Simulation summary

crystal, space group, case, functional, electron affinity [eV], lab value
KSbS2(001), No. 15, t_film = 14.6 Å, r²SCAN, 3.29, -
MgScGaO4(11-20), No. 160, t_film = 4.9 Å, HSE06, 2.10, -
TiPdSi2(010), No. 26, t_film = 4.8 Å, GGA-PBEsol, 4.57, -
Cd2Zn3S3Te2(11-20), No. 160, t_film = 8.4 Å, GGA-PBE, 3.91, -
MgCdZnO3(100), No. 44, t_film = 10.0 Å, HSE06@PBE, 4.44, -
SiO2 (silica), No. 33, "(100) slab, t_film = 5.1 Å", GGA-PBE, 2.76, "SiO2 (amorphous): electron affinity 0.9 eV (300 K, approximate)"
2H-gallium arsenide(11-20), -, t_film = 8.1 Å, PBE+D3(BJ), 3.73, GaAs (F-43m): electron affinity 4.07 eV (300 K)
HgSO4 (mercuric sulfate), No. 31, "(100) slab, t_film = 13.1 Å", HSEsol, 5.56, -
GaAl2Sb3, -, "(11-20) thin film, thickness ≈ 9 Å, indexed as {110} in the underlying cubic cell, Bi substituted for the outermost Sb", HSE06@PBE, 3.59, -
GeSnO4(010), No. 65, t_film = 10.0 Å, HSE06@PBE, 5.92, -
Ge2NBr, No. 31, "two-dimensional structure, 2 layers thick", r²SCAN+rVV10, 4.40, -
InAlPSb, P3m1, "(11-20) surface, 4.3 Å film", GGA-PBE, 3.73, -